Co3NiSi8 (R-3m), -3% biaxial strain in the (0001) plane by MACE-MPA-0 (machine-learned potential) => volume 12.6 Å^3/atom